Calculated properties

## Ni substituting for Al at the Σ3 (112)[1$\bar{1}$0] symmetric tilt grain boundary in IrAl with the CsCl structure, most stable site, solute coverage of 1 atom per 0.88 nm²
r2SCAN results
d$_{min}$(Ni-Al) at the Ni solute: 2.35 Å
d$_{min}$(Ni-Ir) at the Ni solute: 2.58 Å
q$_{Bader}$ of the Ni solute: -0.09 e
Hirshfeld spin moment of the Ni solute: 0.27 μB
Voronoi atomic volume of segregated Ni: 13.9 Å3